First-principles data

gaseous AlF2(C2H5) was studied in HSE06-D3(BJ)//r2SCAN+rVV10 (remark: only r2SCAN+rVV10 has a lab check's verdict), where its association energy of two monomers per dimer, negative if bound equals -2.00 eV.